Calculated properties

Q: What does HSE06 on r²SCAN geometries give for an O atom (bonded to 1 In, 1 Ga and 2 Zn; 2.96 Å from the defect) at an O vacancy holding two H (charge 0; as two H on metals; the missing O was bonded to 2 In, 1 Ga and 1 Zn; nearest metals Ga at 1.7 Å, Zn at 2.0 Å, In at 2.2 Å, In at 2.6 Å and Zn at 3.3 Å) in amorphous InGaZnO4 generated with a cooling rate of 3 K/ps (remark: such values missed their lab check; a learned potential made the glass)?
A: The quadrupole coupling C_Q of ¹⁷O is -4.02 MHz.

Q: What does HSE06 on r²SCAN geometries give for an O atom (bonded to 3 In and 1 Zn; 2.78 Å from the defect) at an O vacancy holding two H (charge +2; as one H on metal and a hydroxyl; the missing O was bonded to 1 In and 3 Zn; nearest metals In at 2.0 Å, Zn at 2.1 Å, Zn at 2.3 Å, Zn at 2.8 Å and Zn at 3.1 Å) in amorphous In-Ga-Zn-O (In:Ga:Zn = 3:1:1) (remark: such values missed their lab check; a learned potential made the glass)?
A: The quadrupole coupling C_Q of ¹⁷O is 2.52 MHz.

Q: What does LAK on r²SCAN geometries give for an O atom (bonded to 1 In and 2 Ga; 1.78 Å from the defect) at interstitial H (charge +1; as a hydroxyl; nearest metals In at 2.6 Å, In at 2.7 Å, Ga at 2.8 Å, In at 2.8 Å and Ga at 2.9 Å) in amorphous In-Ga mixed oxide with a molar In-to-Ga ratio of 1:1 (remark: such values missed their lab check; a learned potential made the glass)?
A: The quadrupole coupling C_Q of ¹⁷O is 3.97 MHz.